{"formula": "Bi3TlSc2", "sg": "#187", "xc": "PET-OMat-S (machine-learned potential)", "min. optical phonon freq. at Γ (imag. as negative) [cm⁻¹]": 42.64}